Ti₂VMo₂ [#166], P = 6 GPa by MS2 → mean density of states in a window of roughly ±0.2 eV centred on EF 1.246 states/eV per atom
Au₂InGa₂ [#194], +3% strain applied along the [0001] axis by LAK → mean density of states in a window of roughly ±0.2 eV centred on EF 0.291 states/eV per atom
AgInSn [C2/m], -1% uniaxial strain along [001] by mBEEF → mean density of states in a window of roughly ±0.2 eV centred on EF 0.442 states/eV per atom
WC [#129], ε_biax = +2.25% in the (100) plane, all other strains zero by MN15-L → mean density of states in a window of roughly ±0.2 eV centred on EF 0.479 states/eV per atom, mean carrier speed at the Fermi energy 7.315 10⁵ m/s